Simulation summary

Task: estimate the rev-vdW-DF2 result for CH3NC(CH3)NC* + O* -> CH2NC(CH3)NC* + OH* on Ru (10-15) (remark: not checked against measurements).
Answer: Δ_rE for separately adsorbed species -0.01 eV

Q: What does optB88-vdW//rev-vdW-DF2 give for the reaction CCCCO* → CCC* + CO* on Mo(110) (remark: not checked against measurements)?
A: The Δ_rE for separately adsorbed species is -0.47 eV.